Calculated properties

In5AgS8 (F-43m) by r2SCAN → highest zone-centre vibration of the computed cell 365.5 cm⁻¹
TaNb2W3 (P4/mmm) by PET-OMAD-S (machine-learned potential) → highest zone-centre vibration of the computed cell 236.4 cm⁻¹
Cs2KMoBrF5 (I4mm) by r2SCAN → highest zone-centre vibration of the computed cell 478.0 cm⁻¹
PbB2S4 (I422) by r2SCAN → highest zone-centre vibration of the computed cell 778.4 cm⁻¹
Cs2ZnCl4F (P4/mmm) by HSE06 → highest zone-centre vibration of the computed cell 229.4 cm⁻¹
SnSiGe3O9 (C2) by HISS → highest zone-centre vibration of the computed cell 1018 cm⁻¹
NaLi2O3 (R32) by MACE-MPA-0 (machine-learned potential) → highest zone-centre vibration of the computed cell 724.5 cm⁻¹
Ba2CaSnSe3S (Pm) by r2SCAN → highest zone-centre vibration of the computed cell 196.2 cm⁻¹, energy of mixing from Ba2CaSnSe4 and Ba2CaSnS4 in the P2/m structure 2.634 meV/atom
ScBi2SbS6 (P1) by r2SCAN → highest zone-centre vibration of the computed cell 355.7 cm⁻¹, energy of mixing from ScBi3S6 and ScSb3S6 in the R-3 structure 3.213 meV/atom
lead disulfide (Pnnm) by r2SCAN → highest zone-centre vibration of the computed cell 491.7 cm⁻¹
CaMgSe2 (Cmcm) by SevenNet-0+D3(BJ) (machine-learned potential) → highest zone-centre vibration of the computed cell 293.4 cm⁻¹
BaPbC4N4S4 (C2) by r2SCAN → highest zone-centre vibration of the computed cell 2089 cm⁻¹, energy of mixing from PbC2N2S2 and BaC2N2S2 in the C2/c structure 5.485 meV/atom